Relaxed structures from a DFT study of a regular Si atom (as a self-trapping site) near the interface of HfO2/SiO2 on Si(110)

They can include metastable forms and reference structures, such as a clean host or a free molecule. Learned potentials proposed many of the starting structures, and made any amorphous part.

A periodic cell (H4Hf34O130Si122), relaxed in r2SCAN:
290
Lattice="10.8885 0 0 0 11.549 0 -0.6497 0.8591 35.8661" pbc="T T T"
Si 2.441 5.837 0.169
Si 6.739 7.957 0.25
Si 2.628 9.84 0.218
Si 6.807 3.939 0.322
Si 8.054 5.988 0.254
Si 1.238 7.9 0.319
Si 7.941 10.014 0.312
Si 1.292 0.19 0.536
Si 6.544 0.358 0.515
Si 8.155 2.025 0.484
Si 2.62 2.117 0.451
Si 1.143 3.925 0.526
Si 3.967 5.944 2.074
Si 5.342 7.892 2.177
Si 3.932 9.788 2.215
Si 9.369 9.838 2.246
Si 5.397 4.049 2.253
Si 9.374 5.967 2.251
Si 10.766 7.904 2.274
Si 10.816 0.149 2.429
Si 5.225 0.193 2.394
Si 9.479 2.077 2.393
Si 3.968 2.163 2.36
Si 10.728 4.04 2.431
Si 2.624 5.972 4.104
Si 6.675 0.173 4.239
Si 8.025 2.104 4.239
Si 6.697 4.057 4.212
Si 8.044 5.983 4.192
Si 1.223 7.88 4.204
Si 6.653 7.88 4.153
Si 2.602 9.783 4.188
Si 8.03 9.796 4.193
Si 1.279 0.173 4.296
Si 2.577 2.146 4.254
Si 1.237 4.076 4.295
Si 5.308 0.19 6.144
Si 3.962 2.128 6.148
Si 5.317 4.053 6.123
Si 3.943 5.969 6.087
Si 9.387 5.979 6.129
Si 5.309 7.882 6.088
Si 10.77 7.885 6.145
Si 3.963 9.804 6.121
Si 9.386 9.801 6.134
Si 10.75 0.184 6.151
Si 9.395 2.121 6.168
Si 10.751 4.059 6.21
Si 8.011 5.979 8.036
Si 6.63 7.884 8.025
Si 1.247 11.737 8.026
Si 6.653 0.198 8.067
Si 2.596 2.125 8.067
Si 8.022 2.125 8.098
Si 1.231 4.045 8.135
Si 6.659 4.047 8.058
Si 2.602 5.958 8.06
Si 1.25 7.897 8.063
Si 2.607 9.817 8.062
Si 7.998 9.803 8.057
Si 9.429 5.995 9.906
Si 5.262 7.885 9.947
Si -0.176 11.726 9.864
Si 3.908 2.135 10.021
Si 9.42 2.121 10.012
Si 5.325 4.026 10.004
Si 3.931 5.93 10.03
Si -0.12 7.917 9.972
Si 3.925 9.826 10.035
Si 9.366 9.813 9.976
Si 5.285 11.751 9.983
Si -0.146 4.071 10.066
Si 2.373 2.171 11.846
Si 6.864 4.021 11.814
Si 8.097 5.998 11.798
Si 6.709 7.878 11.779
Si 1.128 11.734 11.754
Si 1.254 7.871 11.888
Si 8.043 9.822 11.943
Si 6.68 11.771 11.865
Si 8.122 2.058 11.982
Si 2.555 5.942 11.987
Si 2.531 9.848 11.977
Si 1.035 4.072 12.129
Si 5.377 4.098 13.539
Si 5.157 0.446 13.615
Si 3.83 2.345 13.598
Si 5.385 8.008 13.677
Si -0.129 11.717 13.706
Si 4.074 6.008 13.804
Si 9.284 6.004 13.806
Si -0.068 7.788 13.799
Si 9.495 9.692 13.849
Si 4.105 9.93 13.76
Si 9.223 1.9 14.122
Si 10.44 3.996 14.154
O 1.239 11.859 14.675
H 5.861 0.734 14.867
H 8.285 6.22 14.891
O 6.368 8.332 14.953
O 3.273 2.784 15.125
O 5.623 3.95 15.213
O 0.835 7.809 15.209
O 3.499 5.479 15.292
O 8.758 9.345 15.295
O 8.234 1.487 15.408
O 3.862 9.719 15.389
O 0.237 4.242 15.665
Si 4.092 4.032 15.848
Si 7.271 9.237 15.933
O 6.832 10.796 16.1
Si 1.238 11.549 16.25
O 0.414 10.164 16.401
Si 7.593 0.592 16.628
Si 0.912 8.634 16.59
Si 3.435 9.931 16.912
O 2.682 11.37 16.942
O 0.475 1.169 17.002
Si -0.172 4.517 17.195
O 2.408 8.698 17.209
O 9.36 5.405 17.341
O 4.023 3.925 17.438
O 7.17 8.506 17.354
O 6.502 1.416 17.528
O 8.762 11.656 17.647
O -0.064 8.033 17.701
O 10.366 3.181 18.032
O 1.011 5.274 18.004
O 4.514 9.951 18.119
Si 0.434 1.945 18.395
O 7.008 5.908 18.637
Si 8.6 5.783 18.696
O 1.89 2.338 19.006
Si 6.473 1.816 19.11
O 8.944 7.356 19.159
Hf 6.809 7.963 19.183
O 7.265 3.186 19.328
Si 10.446 8.019 19.252
Hf 3.618 3.739 19.354
Hf 9.082 11.146 19.506
O -0.149 1.028 19.637
Si 1.206 5.555 19.61
O 4.732 7.933 19.674
Si 4.186 9.51 19.669
O 4.966 2.07 19.755
O 2.791 5.592 19.836
O 7.668 9.647 19.887
O 7.225 0.636 19.984
O 0.537 6.991 20.017
O 10.338 9.46 19.983
O 8.955 5.013 20.078
O 2.688 9.835 20.13
O 0.534 4.373 20.482
O 4.982 4.82 20.493
Hf 6.952 4.575 20.707
O 5.183 10.151 20.766
O 6.667 6.75 21.013
Hf 1.564 1.493 21.062
O 2.961 2.974 21.136
Hf 4.461 6.678 21.437
O 8.996 11.31 21.549
Hf 6.866 10.788 21.62
O 3.125 12.056 21.788
Hf 10.049 4.7 21.914
Hf 4.542 2.118 22.001
O 6.338 3.075 22.035
O 3.052 8.004 22.016
O 0.675 11.224 21.998
O 9.498 7.454 22.108
Hf 2.446 10.03 22.148
Hf 9.946 9.446 22.258
O 8.014 5.036 22.524
O 7.735 9.221 22.592
O 9.413 2.908 22.661
O 5.596 12.006 22.658
O 0.964 2.208 22.809
O 3.346 5.601 22.778
Hf 7.672 7.146 22.816
O 0.479 5.56 23
O 0.905 8.805 22.954
O 5.556 7.43 23.122
Hf 10.062 0.882 23.215
Hf 1.749 6.995 23.429
O 3.69 2.963 23.706
Hf 7.545 2.962 23.706
O 3.741 10.062 23.778
O 8.178 1.041 23.864
O 9.714 10.495 23.919
O 5.918 4.732 24.447
Hf 3.964 4.916 24.549
Hf 4.96 11.681 24.621
O 5.978 1.917 24.75
Hf 1.872 2.365 24.672
O 8.327 6.722 24.744
Hf 4.809 8.534 24.677
O 6.255 10.127 24.66
O 3.295 7.104 24.819
O 0.202 1.119 24.959
O 3.109 0.853 25.218
O 2.05 4.293 25.308
O 0.705 6.819 25.348
Hf 8.185 10.457 25.519
O 7.898 3.576 25.598
Hf 7.127 5.474 26
O 5.86 7.115 25.994
Hf 9.802 7.291 26.098
O 9.602 9.157 26.056
O 8.955 11.97 26.435
O 4.469 9.266 26.611
Hf 6.315 2.418 26.678
O 3.853 5.446 26.692
O 5.244 11.9 26.733
Hf 1.75 5.739 26.835
O 1.437 2.046 26.91
Hf -0.063 12.021 26.912
O 1.624 10.797 27.065
O 7.255 9.995 27.209
Hf 3.144 0.787 27.331
O 4.327 2.575 27.308
O 8.587 6.155 27.336
O 6.143 4.346 27.373
Hf 4.535 7.432 27.501
O 0.134 4.683 27.585
O 2.517 7.535 27.628
O -0.018 7.4 27.929
O 7.5 2.085 28.153
Hf 1.242 9.051 28.212
Hf 5.684 10.412 28.26
O 10.216 1.814 28.469
Hf 4.392 4.231 28.477
O 2.426 4.552 28.547
O -0.339 10.376 28.524
Hf 1.043 3.098 28.72
O 3.654 11.108 28.83
Hf 9.784 5.756 28.989
O 5.382 8.542 29.025
Si 8.67 1.617 29.098
O 4.925 6.093 29.05
O 2.54 1.801 29.23
O 8.469 11.611 29.387
O 8.232 4.8 29.816
Si 9.642 10.633 29.846
O 5.807 11.719 29.843
O 0.148 4.371 30.142
O 1.779 8.932 30.055
O 4.756 3.104 30.27
Hf 4.106 0.891 30.363
O 8.891 9.346 30.371
O 8.649 2.355 30.518
O 9.791 6.955 30.558
Hf 5.377 7.186 30.687
O -0.285 11.381 30.922
Si 8.229 3.81 31.088
O 7.231 7.473 31.173
Si 8.753 7.989 31.221
O 4.001 8.338 31.448
Si 2.403 8.467 31.488
O 0.438 2.327 31.574
O 4.897 5.449 31.622
Si 0.059 3.909 31.72
Si 5.234 3.892 31.666
O 6.83 3.702 31.869
O 1.793 7.019 31.886
Si -0.104 0.882 32.131
O 3.464 11.642 32.059
O 9.415 4.164 32.17
O 1.972 9.511 32.64
O 1.144 4.64 32.663
O 9.084 8.404 32.748
O 4.455 3.033 32.81
O 9.379 1.073 32.904
Si 2.4 11.002 33.104
O 1.05 11.894 33.11
Si 1.315 6.184 33.171
O -0.155 6.614 33.656
Si 9.628 7.698 34.072
Si 4.389 3.033 34.431
Si 9.012 1.113 34.473
O 2.311 6.404 34.453
O 2.857 10.888 34.673
O 8.444 6.911 34.844
O 8.198 2.461 34.886
O 2.845 3.061 34.911
O 5.157 4.386 34.925
H 5.181 8.786 34.929
O 8.203 11.302 34.855
O 5.064 1.666 35.003
O -0.576 8.833 35.002
O -0.47 1.194 35.223
H -0.456 4.614 35.255
